[r²SCAN+rVV10] methylated amorphous SiO2 (a model of SiOCH), with 2.8 Si-CH3 and 1.4 OH per nm², reaction O-H* + WCl5 → O-WCl4* + HCl, 1.45 nm² cell (remark: one patch of a glass that a learned potential made; the slab may have a lower form): H-Cl distance at the transition state (a bond that the reaction forms) = 1.48 Å, W-O distance at the transition state (a bond that the reaction forms) = 1.99 Å, O-H distance at the transition state (a bond that the reaction breaks) = 1.30 Å, W-Cl distance at the transition state (a bond that the reaction breaks) = 2.64 Å, lower bound on the transition state's imaginary frequency = 747 cm-1, zero-point correction to the transition-state energy (relative to the separated reactants) = -0.11 eV
[r²SCAN+rVV10] 2×1-reconstructed Ge(001), otherwise H-terminated, reaction Cl* + H* → HCl(g) (recombinative desorption; both atoms leave one Ge atom) with both atoms from the first of two neighbouring top atoms that aren't dimerised (GeH-Cl and SnH-H), cell cross-section 2.56 nm² parallel to the surface: H-Cl distance at the transition state (a bond that the reaction forms) = 1.57 Å, Ge-H distance at the transition state (a bond that the reaction breaks) = 1.71 Å, Ge-Cl distance at the transition state (a bond that the reaction breaks) = 2.66 Å, lower bound on the transition state's imaginary frequency = 686 cm-1
[r²SCAN+rVV10] hydroxylated anatase TiO2(001), with 4.7 terminal OH per nm², reaction O-TiCl3* + H2O → O-TiCl2(OH)* + HCl (co-reactant's ligand exchange; following O-H* + TiCl4 → O-TiCl3* + HCl; the grafted Ti is bonded to one O and one OH of the surface), 1.28 nm² cell: H-Cl distance at the transition state (a bond that the reaction forms) = 1.84 Å, Ti-O distance at the transition state (a bond that the reaction forms) = 2.04 Å, O-H distance at the transition state (a bond that the reaction breaks) = 1.03 Å, Ti-Cl distance at the transition state (a bond that the reaction breaks, shorter of two) = 3.30 Å, Ti-Cl distance at the transition state (a bond that the reaction breaks, longer of two) = 3.55 Å, lower bound on the transition state's imaginary frequency = 44 cm-1
[r²SCAN+rVV10] amorphous HfO2 slab (OH density 6.7 nm⁻²) after MoOCl4 → MoOCl3(ads) + Cl(ads), reaction MoOCl3* + H2 → MoHOCl2* + HCl, cell footprint 1.19 nm² (remark: one patch of a glass that a learned potential made; the precursor's own reaction is doubtful; the reference surface relaxed to a lower form): H-Cl distance at the transition state (a bond that the reaction forms) = 1.62 Å, Mo-H distance at the transition state (a bond that the reaction forms) = 1.91 Å, H-H distance at the transition state (a bond that the reaction breaks) = 0.94 Å, Mo-Cl distance at the transition state (a bond that the reaction breaks) = 3.12 Å, lower bound on the transition state's imaginary frequency = 325 cm-1, zero-point correction to the transition-state energy (relative to the separated reactants) = 0.10 eV
[r²SCAN+rVV10] Si(100)-(2×1):Cl with one Cl per dimer atom, reaction Cl* + BuSH → SBu* + HCl (BuSH = butanethiol), cell footprint 1.18 nm² (remark: the saddle covers only part of the step): H-Cl distance at the transition state (a bond that the reaction forms) = 2.41 Å, S-Si distance at the transition state (a bond that the reaction forms) = 2.31 Å, Cl-Si distance at the transition state (a bond that the reaction breaks) = 2.80 Å, H-S distance at the transition state (a bond that the reaction breaks) = 1.35 Å, lower bound on the transition state's imaginary frequency = 65 cm-1, zero-point correction to the transition-state energy (relative to the separated reactants) = 0.05 eV